DFT results

AlSe (space group #12), 2D sheet, layer number N = 1 by DFT (LDA) → electron affinity 3.8 eV